tetragonal intermetallic Y2Co2Ag (P4/mbm) was studied in r²SCAN, where its DOS(EF) equals 0.63 per eV per atom.